Computed values

1. Al4NP3, isolated sheet: LDA (remark: doubtful: it includes the strain energy of another functional's geometry) ΔE_mix vs. isostructural 2D AlN and 2D AlP 104.9 meV atom⁻¹
2. Cu, (110) facet, 7.5 Å slab: LDA surface energy σ 2.08 J/m^2; vs lab value: Cu (Fm-3m): mean surface energy = 1.73 J/m² (at high temperature, in vacuum or inert gas, zero creep)
3. Li2Mg [Cmcm], Cd substituting for Mg, 1 in 12: PBEsol mean density of states in a window of roughly ±0.4 eV centred on EF 0.479 states/eV per atom
4. O4SiSn [P-421m, No. 113]: PBE V/N 10.2 A^3/atom